Boltzmann equation in the hybrid HSE06, with In's mass set to 45 gives ordered Sc3.5In1.5N (I4/mmm, No. 139) (temperature: 300, mass of: In, mass: 45.0) (remark: without scattering by electrons; metallic, and in good metals electrons carry most of the heat; the lattice part leaves out scattering by electrons, so may be too high) a ⟨κ_l⟩ (300 K, BTE, HSE06, one element assigned a different mass) of 12.90 W/mK, a κ_L along the highest-κ_L direction with one element's mass modified (BTE, HSE06, 300 K) of 17.23 W/mK, a lowest directional κ_L at room temperature from the HSE06 phonon Boltzmann transport equation with one element's mass modified of 4.23 W/mK, a κ_L,max/κ_L,min at room temperature (HSE06 phonon BTE, mass of one element altered) of 4.07, a directionally averaged lattice thermal conductivity of the isotopically pure crystal at room temperature from the Boltzmann transport equation using HSE06, with an altered atomic mass for one element of 12.92 W/mK and an a-axis phonon thermal conductivity κ_ph at room temperature from HSE06 Boltzmann transport with one element's mass artificially changed of 17.23 W/mK. Boltzmann equation in the hybrid HSE06, with Cd's mass set to 200.6 predicts that Cd2MgSe2S (Cmc2_1, No. 36) (temperature: 300, mass of: Cd, mass: 200.6) has a ⟨κ_l⟩ (300 K, BTE, HSE06, one element assigned a different mass) of 4.49 W/mK, a κ_L along the highest-κ_L direction with one element's mass modified (BTE, HSE06, 300 K) of 4.84 W/mK, a lowest directional κ_L at room temperature from the HSE06 phonon Boltzmann transport equation with one element's mass modified of 4.23 W/mK, a κ_L,max/κ_L,min at room temperature (HSE06 phonon BTE, mass of one element altered) of 1.15, a directionally averaged lattice thermal conductivity of the isotopically pure crystal at room temperature from the Boltzmann transport equation using HSE06, with an altered atomic mass for one element of 4.58 W/mK and a HSE06-BTE average phonon linewidth normalized by frequency at room temperature with mass substitution on one element of 1.70 %. Boltzmann equation in the hybrid HSE06, with Rb's mass set to 300 gives Mn3Rb2O4 (C2/c, No. 15) (temperature: 300, mass of: Rb, mass: 300.0) (remark: without scattering by spins) a ⟨κ_l⟩ (300 K, BTE, HSE06, one element assigned a different mass) of 1.25 W/mK, a κ_L along the highest-κ_L direction with one element's mass modified (BTE, HSE06, 300 K) of 1.66 W/mK, a lowest directional κ_L at room temperature from the HSE06 phonon Boltzmann transport equation with one element's mass modified of 0.96 W/mK, a κ_L,max/κ_L,min at room temperature (HSE06 phonon BTE, mass of one element altered) of 1.73, a directionally averaged lattice thermal conductivity of the isotopically pure crystal at room temperature from the Boltzmann transport equation using HSE06, with an altered atomic mass for one element of 1.25 W/mK and an a-axis phonon thermal conductivity κ_ph at room temperature from HSE06 Boltzmann transport with one element's mass artificially changed of 0.98 W/mK. Boltzmann equation in the hybrid HSE06, with Cu's mass set to 109 gives TmCuTe2 (R-3m) (temperature: 300, grain: 20, mass of: Cu, mass: 109.0) a ⟨κ_l⟩ (300 K, BTE, HSE06, one element assigned a different mass) of 2.01 W/mK, a κ_L along the highest-κ_L direction with one element's mass modified (BTE, HSE06, 300 K) of 2.28 W/mK, a lowest directional κ_L at room temperature from the HSE06 phonon Boltzmann transport equation with one element's mass modified of 1.88 W/mK, a κ_L,max/κ_L,min at room temperature (HSE06 phonon BTE, mass of one element altered) of 1.21, a directionally averaged lattice thermal conductivity of the isotopically pure crystal at room temperature from the Boltzmann transport equation using HSE06, with an altered atomic mass for one element of 2.02 W/mK and a HSE06-BTE average phonon linewidth normalized by frequency at room temperature with mass substitution on one element of 3.50 %. Boltzmann equation in the hybrid HSE06, with Mg's mass set to 200.6 gives MgHg4Te5 (I-4) (temperature: 300, mass of: Mg, mass: 200.6) a ⟨κ_l⟩ (300 K, BTE, HSE06, one element assigned a different mass) of 1.34 W/mK, a κ_L along the highest-κ_L direction with one element's mass modified (BTE, HSE06, 300 K) of 1.37 W/mK, a lowest directional κ_L at room temperature from the HSE06 phonon Boltzmann transport equation with one element's mass modified of 1.30 W/mK, a κ_L,max/κ_L,min at room temperature (HSE06 phonon BTE, mass of one element altered) of 1.05, a directionally averaged lattice thermal conductivity of the isotopically pure crystal at room temperature from the Boltzmann transport equation using HSE06, with an altered atomic mass for one element of 1.35 W/mK and a HSE06-BTE average phonon linewidth normalized by frequency at room temperature with mass substitution on one element of 4.38 %. Boltzmann equation in the hybrid HSE06, with Ca's mass set to 87.6 predicts that WCaO4 (I4_1/a, No. 88) (temperature: 300, mass of: Ca, mass: 87.6) has a ⟨κ_l⟩ (300 K, BTE, HSE06, one element assigned a different mass) of 2.35 W/mK, a κ_L along the highest-κ_L direction with one element's mass modified (BTE, HSE06, 300 K) of 2.37 W/mK, a lowest directional κ_L at room temperature from the HSE06 phonon Boltzmann transport equation with one element's mass modified of 2.33 W/mK, a κ_L,max/κ_L,min at room temperature (HSE06 phonon BTE, mass of one element altered) of 1.02, a directionally averaged lattice thermal conductivity of the isotopically pure crystal at room temperature from the Boltzmann transport equation using HSE06, with an altered atomic mass for one element of 2.36 W/mK and a HSE06-BTE average phonon linewidth normalized by frequency at room temperature with mass substitution on one element of 3.02 %. Boltzmann equation in the hybrid HSE06, with Na's mass set to 6.9 predicts that ilmenite NbNaO3 (temperature: 300, mass of: Na, mass: 6.9) has a ⟨κ_l⟩ (300 K, BTE, HSE06, one element assigned a different mass) of 5.56 W/mK, a κ_L along the highest-κ_L direction with one element's mass modified (BTE, HSE06, 300 K) of 6.98 W/mK, a lowest directional κ_L at room temperature from the HSE06 phonon Boltzmann transport equation with one element's mass modified of 2.74 W/mK, a κ_L,max/κ_L,min at room temperature (HSE06 phonon BTE, mass of one element altered) of 2.55, a directionally averaged lattice thermal conductivity of the isotopically pure crystal at room temperature from the Boltzmann transport equation using HSE06, with an altered atomic mass for one element of 5.57 W/mK and a HSE06-BTE average phonon linewidth normalized by frequency at room temperature with mass substitution on one element of 2.75 %. Boltzmann equation in the hybrid HSE06, with O's mass set to 64 predicts that CaCl2-type PtO2 (temperature: 300, grain: 20, mass of: O, mass: 64.0) has a ⟨κ_l⟩ (300 K, BTE, HSE06, one element assigned a different mass) of 26.21 W/mK, a κ_L along the highest-κ_L direction with one element's mass modified (BTE, HSE06, 300 K) of 34.87 W/mK, a lowest directional κ_L at room temperature from the HSE06 phonon Boltzmann transport equation with one element's mass modified of 21.80 W/mK, a κ_L,max/κ_L,min at room temperature (HSE06 phonon BTE, mass of one element altered) of 1.60, a directionally averaged lattice thermal conductivity of the isotopically pure crystal at room temperature from the Boltzmann transport equation using HSE06, with an altered atomic mass for one element of 26.45 W/mK and a HSE06-BTE average phonon linewidth normalized by frequency at room temperature with mass substitution on one element of 0.82 %. Boltzmann equation in the hybrid HSE06, with O's mass set to 64 predicts that sinoite (Si2ON2) (temperature: 300, mass of: O, mass: 64.0) has a ⟨κ_l⟩ (300 K, BTE, HSE06, one element assigned a different mass) of 75.38 W/mK, a κ_L along the highest-κ_L direction with one element's mass modified (BTE, HSE06, 300 K) of 84.52 W/mK, a lowest directional κ_L at room temperature from the HSE06 phonon Boltzmann transport equation with one element's mass modified of 61.32 W/mK, a κ_L,max/κ_L,min at room temperature (HSE06 phonon BTE, mass of one element altered) of 1.38, a directionally averaged lattice thermal conductivity of the isotopically pure crystal at room temperature from the Boltzmann transport equation using HSE06, with an altered atomic mass for one element of 77.14 W/mK and a HSE06-BTE average phonon linewidth normalized by frequency at room temperature with mass substitution on one element of 0.30 %. Boltzmann equation in the hybrid HSE06, with Nb's mass set to 180.9 gives Nb2CaO6 (Pbcn, No. 60) (temperature: 300, mass of: Nb, mass: 180.9) a ⟨κ_l⟩ (300 K, BTE, HSE06, one element assigned a different mass) of 3.46 W/mK, a κ_L along the highest-κ_L direction with one element's mass modified (BTE, HSE06, 300 K) of 5.13 W/mK, a lowest directional κ_L at room temperature from the HSE06 phonon Boltzmann transport equation with one element's mass modified of 2.62 W/mK, a κ_L,max/κ_L,min at room temperature (HSE06 phonon BTE, mass of one element altered) of 1.96, a directionally averaged lattice thermal conductivity of the isotopically pure crystal at room temperature from the Boltzmann transport equation using HSE06, with an altered atomic mass for one element of 3.49 W/mK and a HSE06-BTE average phonon linewidth normalized by frequency at room temperature with mass substitution on one element of 2.14 %. Boltzmann equation in the hybrid HSE06, with Mn's mass set to 24.3 predicts that MnMgGe2O6 (C2/c, No. 15) (temperature: 300, mass of: Mn, mass: 24.3) (remark: without scattering by spins) has a ⟨κ_l⟩ (300 K, BTE, HSE06, one element assigned a different mass) of 7.02 W/mK, a κ_L along the highest-κ_L direction with one element's mass modified (BTE, HSE06, 300 K) of 10.16 W/mK, a lowest directional κ_L at room temperature from the HSE06 phonon Boltzmann transport equation with one element's mass modified of 5.31 W/mK, a κ_L,max/κ_L,min at room temperature (HSE06 phonon BTE, mass of one element altered) of 1.91, a directionally averaged lattice thermal conductivity of the isotopically pure crystal at room temperature from the Boltzmann transport equation using HSE06, with an altered atomic mass for one element of 7.10 W/mK and an a-axis phonon thermal conductivity κ_ph at room temperature from HSE06 Boltzmann transport with one element's mass artificially changed of 5.97 W/mK. Boltzmann equation in the hybrid HSE06, with In's mass set to 178 gives spinel CdIn2O4 (Fd-3m) (temperature: 300, mass of: In, mass: 178.0) a ⟨κ_l⟩ (300 K, BTE, HSE06, one element assigned a different mass) of 16.66 W/mK, a κ_L along the highest-κ_L direction with one element's mass modified (BTE, HSE06, 300 K) of 16.66 W/mK, a lowest directional κ_L at room temperature from the HSE06 phonon Boltzmann transport equation with one element's mass modified of 16.66 W/mK, a κ_L,max/κ_L,min at room temperature (HSE06 phonon BTE, mass of one element altered) of 1.00, a directionally averaged lattice thermal conductivity of the isotopically pure crystal at room temperature from the Boltzmann transport equation using HSE06, with an altered atomic mass for one element of 16.78 W/mK and a HSE06-BTE average phonon linewidth normalized by frequency at room temperature with mass substitution on one element of 1.47 %. Boltzmann equation in the hybrid HSE06, with Cd's mass set to 65.4 gives Cd4OS3 (P-43m, No. 215) (temperature: 300, grain: 20, mass of: Cd, mass: 65.4) a ⟨κ_l⟩ (300 K, BTE, HSE06, one element assigned a different mass) of 9.49 W/mK, a κ_L along the highest-κ_L direction with one element's mass modified (BTE, HSE06, 300 K) of 9.49 W/mK, a lowest directional κ_L at room temperature from the HSE06 phonon Boltzmann transport equation with one element's mass modified of 9.49 W/mK, a κ_L,max/κ_L,min at room temperature (HSE06 phonon BTE, mass of one element altered) of 1.00, a directionally averaged lattice thermal conductivity of the isotopically pure crystal at room temperature from the Boltzmann transport equation using HSE06, with an altered atomic mass for one element of 9.66 W/mK and a HSE06-BTE average phonon linewidth normalized by frequency at room temperature with mass substitution on one element of 2.23 %. Boltzmann equation in the hybrid HSE06, with Ge's mass set to 28.1 predicts that orthorhombic MgGeN2 (Pna21) (temperature: 300, mass of: Ge, mass: 28.1) has a ⟨κ_l⟩ (300 K, BTE, HSE06, one element assigned a different mass) of 77.83 W/mK, a κ_L along the highest-κ_L direction with one element's mass modified (BTE, HSE06, 300 K) of 79.46 W/mK, a lowest directional κ_L at room temperature from the HSE06 phonon Boltzmann transport equation with one element's mass modified of 76.68 W/mK, a κ_L,max/κ_L,min at room temperature (HSE06 phonon BTE, mass of one element altered) of 1.04, a directionally averaged lattice thermal conductivity of the isotopically pure crystal at room temperature from the Boltzmann transport equation using HSE06, with an altered atomic mass for one element of 83.83 W/mK and a HSE06-BTE average phonon linewidth normalized by frequency at room temperature with mass substitution on one element of 0.36 %. Boltzmann equation in the hybrid HSE06, with Mo's mass set to 24.3 gives MoMg3N4 (Pmn2_1, No. 31) (temperature: 300, mass of: Mo, mass: 24.3) a ⟨κ_l⟩ (300 K, BTE, HSE06, one element assigned a different mass) of 39.25 W/mK, a κ_L along the highest-κ_L direction with one element's mass modified (BTE, HSE06, 300 K) of 41.67 W/mK, a lowest directional κ_L at room temperature from the HSE06 phonon Boltzmann transport equation with one element's mass modified of 36.00 W/mK, a κ_L,max/κ_L,min at room temperature (HSE06 phonon BTE, mass of one element altered) of 1.16, a directionally averaged lattice thermal conductivity of the isotopically pure crystal at room temperature from the Boltzmann transport equation using HSE06, with an altered atomic mass for one element of 41.42 W/mK and a HSE06-BTE average phonon linewidth normalized by frequency at room temperature with mass substitution on one element of 0.66 %. Boltzmann equation in the hybrid HSE06, with K's mass set to 156.4 predicts that Hf5K4O12 (P-3m1, No. 164) (temperature: 300, mass of: K, mass: 156.4) has a ⟨κ_l⟩ (300 K, BTE, HSE06, one element assigned a different mass) of 3.56 W/mK, a κ_L along the highest-κ_L direction with one element's mass modified (BTE, HSE06, 300 K) of 3.97 W/mK, a lowest directional κ_L at room temperature from the HSE06 phonon Boltzmann transport equation with one element's mass modified of 2.73 W/mK, a κ_L,max/κ_L,min at room temperature (HSE06 phonon BTE, mass of one element altered) of 1.45, a directionally averaged lattice thermal conductivity of the isotopically pure crystal at room temperature from the Boltzmann transport equation using HSE06, with an altered atomic mass for one element of 3.58 W/mK and a HSE06-BTE average phonon linewidth normalized by frequency at room temperature with mass substitution on one element of 2.49 %.